First-principles data

Calculations on BaV2Sb2 [Pmm2] with r2SCAN meta-GGA yield a largest atomic moment of 1.87 μB, a magnetisation of 0.00 T, a size of the spin polarisation at Fermi level of 3 % and a lead of parallel spins over the best other order of -23 meV per magnetic atom.

Calculations on InPd₂Ti₂ [P4/mbm, tetragonal] with r2SCAN meta-GGA (remark: the magnetic order is undecided) yield a largest atomic moment of 0.05 μB, a magnetisation of 0.02 T, a size of the spin polarisation at Fermi level of 19 % and a lead of parallel spins over the best other order of 0.0 meV per magnetic atom.

Calculations on FeIn2SiSe6 [C2] with r²SCAN+rVV10 yield a largest atomic moment of 3.31 μB, a magnetisation of 0.00 T and a lead of parallel spins over the best other order of -7 meV per magnetic atom.

With r2SCAN meta-GGA, we obtain for FeN₂ [Pa3̄, cubic] a largest atomic moment of 1.87 μB, a magnetisation of 0.87 T, a size of the spin polarisation at Fermi level of 44 % and a lead of parallel spins over the best other order of 7 meV per magnetic atom.

With r²SCAN+U, we obtain for IrMnO₃ [R3̄, rhombohedral] a largest atomic moment of 3.95 μB, a magnetisation of 0.84 T and a lead of parallel spins over the best other order of 47.8 meV per magnetic atom.

Calculations on Al₂Nb₈Te₂₄V₅ [R3̄m, rhombohedral] with r²SCAN+rVV10 (remark: the magnetic order is undecided) yield a largest atomic moment of 2.24 μB, a magnetisation of 0.00 T, a size of the spin polarisation at Fermi level of 0.00 % and a lead of parallel spins over the best other order of -2.8 meV per magnetic atom.

Calculations on Mg2Mn3O8 [R-3m] with HSE06 hybrid DFT (remark: the magnetic order is undecided) yield a largest atomic moment of 2.65 μB, a magnetisation of 0.00 T and a lead of parallel spins over the best other order of 0.0 meV per magnetic atom.

Calculations on RhS₃V [Pnma, orthorhombic] with r²SCAN+rVV10 yield a largest atomic moment of 1.63 μB, a magnetisation of 0.00 T and a lead of parallel spins over the best other order of -7 meV per magnetic atom.

Calculations on Fe₈O₂₄V₇ [P1, triclinic] with r²SCAN+U yield a largest atomic moment of 3.90 μB, a magnetisation of 0.84 T and a lead of parallel spins over the best other order of -126 meV per magnetic atom.

With r2SCAN meta-GGA, we obtain for Ge₂O₆Re [P3̄1m, trigonal] a largest atomic moment of 1.49 μB, a magnetisation of 0.00 T and a lead of parallel spins over the best other order of -33 meV per magnetic atom.

Calculations on CoInSn2 [Immm] with r2SCAN meta-GGA yield a largest atomic moment of 0.72 μB, a magnetisation of 0.00 T, a size of the spin polarisation at Fermi level of 0.00 % and a lead of parallel spins over the best other order of -5 meV per magnetic atom.

With r2SCAN meta-GGA, we obtain for Ruddlesden-Popper Cr₂O₇Sr₃ [I4/mmm, tetragonal] a largest atomic moment of 1.59 μB, a magnetisation of 0.00 T and a size of the spin polarisation at Fermi level of 0.00 %.

Calculations on CoF₆Sb [P1̄, triclinic] with r²SCAN+U+rVV10 yield a largest atomic moment of 2.65 μB, a magnetisation of 0.00 T and a lead of parallel spins over the best other order of -13 meV per magnetic atom.

With r2SCAN meta-GGA, we obtain for AgNi₃Pd₅ [I4mm, tetragonal] a largest atomic moment of 1.06 μB, a magnetisation of 0.40 T and a size of the spin polarisation at Fermi level of 72 %.

With r²SCAN+U+rVV10, we obtain for MnCrF7 [C2] a largest atomic moment of 2.40 μB, a magnetisation of 0.00 T and a lead of parallel spins over the best other order of -2 meV per magnetic atom.

With r2SCAN meta-GGA, we obtain for Ga2IrO6 [P42/mnm] a largest atomic moment of 0.35 μB, a magnetisation of 0.00 T and a lead of parallel spins over the best other order of -16 meV per magnetic atom.

Calculations on NiO₅Pd₂ [P1̄, triclinic] with r²SCAN+U yield a largest atomic moment of 1.64 μB, a magnetisation of 0.00 T and a lead of parallel spins over the best other order of -4 meV per magnetic atom.

With r²SCAN+rVV10, we obtain for FeTa₂Te₆ [P1̄, triclinic] a largest atomic moment of 2.74 μB, a magnetisation of 0.00 T, a size of the spin polarisation at Fermi level of 0.00 % and a lead of parallel spins over the best other order of -58 meV per magnetic atom.

Calculations on Cl₄Cu₂FK [P1̄, triclinic] with r2SCAN meta-GGA (remark: the magnetic order is undecided) yield a largest atomic moment of 0.70 μB, a magnetisation of 0.00 T and a lead of parallel spins over the best other order of -8 meV per magnetic atom.

With r2SCAN meta-GGA, we obtain for MnHfTi4N5 [P4/nmm] a largest atomic moment of 2.89 μB, a magnetisation of 0.00 T, a size of the spin polarisation at Fermi level of 0.00 % and a lead of parallel spins over the best other order of -43 meV per magnetic atom.

With r2SCAN meta-GGA, we obtain for CuNiO3 [Imm2] (remark: the magnetic order is undecided) a largest atomic moment of 0.78 μB, a magnetisation of 0.29 T, a size of the spin polarisation at Fermi level of 9 % and a lead of parallel spins over the best other order of 0.8 meV per magnetic atom.

Calculations on NiBO2 [I-42d] with HSE06 hybrid DFT yield a largest atomic moment of 0.93 μB, a magnetisation of 0.37 T and a lead of parallel spins over the best other order of 2.9 meV per magnetic atom.

With r2SCAN meta-GGA, we obtain for Co₁₀Fe₃La₂Ni₂Th [C2, monoclinic] a largest atomic moment of 2.91 μB, a magnetisation of 1.03 T, a size of the spin polarisation at Fermi level of 61 % and a lead of parallel spins over the best other order of 34 meV per magnetic atom.

With r²SCAN+U+rVV10, we obtain for BrCuMnS [Pmn2₁, orthorhombic] a largest atomic moment of 4.25 μB, a magnetisation of 0.00 T and a lead of parallel spins over the best other order of -64 meV per magnetic atom.